Calculated properties

Within transition-state theory on rev-vdW-DF2//r2SCAN+rVV10, the reaction N-H* + SiPh(OMe)3 → N-SiPh(OMe)2* + MeOH (SiPh(OMe)3 = trimethoxy(phenyl)silane) on amorphous Si₃N₄ with surface densities of 4.3 NH₂ and 4.3 NH per nm² (in-plane cell area 1.16 nm², pressure of the gas 10 Pa) (remark: this method missed its lab check on sticking probabilities; its edge-sharing tetrahedra may be unusually reactive; one patch of a glass that a learned potential made; the slab has a lower form) is found to have a log kb (base 10, backward reaction, s⁻¹) at 250 °C of 4.2 and a log10 of the fraction of impinging molecules that react at 250 °C of -11.4.
Within transition-state theory on r2SCAN+rVV10, the reaction MoCl5 → MoCl4* + Cl* at a full inhibitor layer of (dimethylamino)trimethylsilane (bound by SiMe3(NMe2) → SiC5H14N* + ½ H2; 2.0 per nm²) on bare Mo(110) surface (in-plane cell area 1.54 nm², pressure of the gas 10 Pa) (remark: not checked against measurements; from a constrained structure, not a true saddle; the inhibitors move aside, over an unknown barrier; with estimated vibrations) is found to have a log kb (base 10, backward reaction, s⁻¹) at 400 °C of 10.4 and a log10 of the fraction of impinging molecules that react at 400 °C of 0.0.
The reaction MoF6 → MoF5* + F* on amorphous Al₂O₃ surface with 7.2 F atoms per nm² (in-plane cell area 1.11 nm², pressure of the gas 10 Pa) was studied in transition-state theory on optB88-vdW//r2SCAN+rVV10 (remark: r2SCAN+rVV10 missed its lab check on sticking probabilities; a lower, reacted state exists; one patch of a glass that a learned potential made; the slab has a lower form), where its log kb (base 10, backward reaction, s⁻¹) at 250 °C equals 11.0.
Within transition-state theory on HSE06-D3(BJ)//r2SCAN+rVV10, the reaction O-H* + MoCl5 → O-MoCl4* + HCl on amorphous HfO₂ with 6.7 OH/nm² (in-plane cell area 1.19 nm², pressure of the gas 10 Pa) (remark: r2SCAN+rVV10 missed its lab check on sticking probabilities; one patch of a glass that a learned potential made; other bonds change too; the saddle may be that of another motion; with estimated vibrations) is found to have a log kb (base 10, backward reaction, s⁻¹) at 250 °C of 10.7.
The reaction [C2H3O2]* + TiCl4 → Cl* + [C2H3O2]TiCl3* at a full inhibitor layer of acetic acid (bound by AcOH → C2H3O2* + ½ H2; 7.6 per nm²) on bare Ru(0001) surface (in-plane cell area 1.57 nm², pressure of the gas 10 Pa) was studied in transition-state theory on optB88-vdW//r2SCAN+rVV10 (remark: not checked against measurements; a chelated product may be lower; a product has no bond to the surface, and might desorb; with estimated vibrations), where its log kb (base 10, backward reaction, s⁻¹) at 250 °C equals -10.5.
Within transition-state theory on optB88-vdW//r2SCAN+rVV10, the reaction MoOCl4 → MoOCl3* + Cl* at a full inhibitor layer of pyridine (bound by pyridine → C5H4N* + ½ H2; 4.5 per nm²) on bare TiN(100) (1.78 nm² cell, gas at 10 Pa) (remark: not checked against measurements; a product has no bond to the surface, and might desorb; each molecule is taken to wait as the bound ion; its electronic state is in doubt; with estimated vibrations) is found to have a log kb (base 10, backward reaction, s⁻¹) at 400 °C of 7.4.
Within transition-state theory on rev-vdW-DF2//r2SCAN+rVV10, the reaction C3H7Cl2Si* + H2 → C3H8Cl2Si + H* at a full inhibitor layer of trichloro(propyl)silane (bound by Si(nPr)Cl3 → SiC3H7Cl2* + Cl*; 2.0 per nm²) on bare Cu(111) surface (in-plane cell area 1.48 nm², pressure of the gas 10 Pa) (remark: r2SCAN+rVV10 missed its lab check on layers' densities and losses) is found to have a log kb (base 10, backward reaction, s⁻¹) at 250 °C of 8.0, an activation energy from the local Arrhenius slope for gaseous product desorption at 250 °C of 0.68 eV, a log10 k_des (k_des in s⁻¹) for the gaseous product at 250 °C of 10.5 and a log10 of the fraction of impinging molecules that react at 250 °C of -8.6.
The reaction O-H* + Ru(PhEt)(Et-chd) → O-Ru(PhEt)(Et-chd·H)* (Ru(PhEt)(Et-chd) = (1-ethyl-1,4-cyclohexadiene)(ethylbenzene)ruthenium) at a full inhibitor layer of acetic acid (bound by AcOH + OH* → C2H3O2* + H2O; 3.4 per nm²), less one molecule per cell, on amorphous SiO₂ with 4.1 OH/nm² (in-plane cell area 1.45 nm², pressure of the gas 10 Pa) was studied in transition-state theory on r2SCAN+rVV10 (remark: not checked against measurements; a spectator ligand has slipped on or left its metal; an unconfirmed saddle; one patch of a glass that a learned potential made; the slab has a lower form; with estimated vibrations), where its log kb (base 10, backward reaction, s⁻¹) at 250 °C equals 6.4.